DFT results

TiGe in P2₁3 / PBEsol (remark: without LO-TO splitting) / highest zone-center phonon frequency: 300 cm-1
titanium nitride in P6̄m2 / HSE06 / net magnetic moment: 0.5 μB/atom